First-principles data

isolated neutral Be–Tc atom pair, lowest state found, referenced to the free atoms by scalar-relativistic CCSD(T) (remark: not checked against measurements) -> interaction energy at a separation of 0.35 Å 1029.5 eV, interaction energy at a separation of 0.4 Å 724.2 eV, interaction energy at a separation of 0.45 Å 521.6 eV, interaction energy at a separation of 0.5 Å 384.7 eV, interaction energy at a separation of 0.6 Å 222.1 eV, interaction energy at a separation of 0.7 Å 134.1 eV
isolated neutral He–Cd atom pair, lowest state found, referenced to the free atoms by scalar-relativistic PBE0 (remark: not checked against measurements) -> interaction energy at a separation of 2.2 Å 0.505 eV, interaction energy at a separation of 2.4 Å 0.294 eV, interaction energy at a separation of 2.6 Å 0.169 eV, interaction energy at a separation of 2.8 Å 0.094 eV, interaction energy at a separation of 3 Å 0.051 eV, interaction energy at a separation of 3.25 Å 0.021 eV
an isolated pair of neutral K and Hg atoms, lowest electronic state found, relative to the separate atoms by scalar-relativistic MP2 (remark: not checked against measurements) -> interaction energy at a separation of 0.4 Å 4078.4 eV, interaction energy at a separation of 0.45 Å 2891.0 eV, interaction energy at a separation of 0.6 Å 1193.3 eV, interaction energy at a separation of 0.7 Å 702.4 eV, interaction energy at a separation of 0.8 Å 421.9 eV, interaction energy at a separation of 0.9 Å 262.5 eV
isolated neutral He–Cl atom pair, lowest state found, referenced to the free atoms by scalar-relativistic Hartree-Fock (remark: not checked against measurements) -> interaction energy at a separation of 0.6 Å 68.65 eV, interaction energy at a separation of 0.7 Å 40.83 eV, interaction energy at a separation of 0.8 Å 25.98 eV, interaction energy at a separation of 0.9 Å 17.88 eV, interaction energy at a separation of 1 Å 12.79 eV, interaction energy at a separation of 1.1 Å 9.303 eV
isolated neutral Be–Ca atom pair, lowest state found, referenced to the free atoms by scalar-relativistic CCSD(T) (remark: not checked against measurements; less sure, as one determinant describes the pair poorly) -> interaction energy at a separation of 2.6 Å 0.525 eV, interaction energy at a separation of 2.8 Å 0.235 eV
an isolated pair of neutral Ta and Tl atoms, lowest electronic state found, relative to the separate atoms by scalar-relativistic Hartree-Fock (remark: not checked against measurements; lacks spin-orbit coupling, which matters here) -> interaction energy at a separation of 2 Å 6.165 eV, interaction energy at a separation of 2.2 Å 2.343 eV, interaction energy at a separation of 2.4 Å 0.600 eV, interaction energy at a separation of 2.6 Å -0.096 eV
isolated neutral Kr–Ba atom pair, lowest state found, referenced to the free atoms by scalar-relativistic CCSD(T) (remark: not checked against measurements) -> interaction energy at a separation of 4 Å 0.067 eV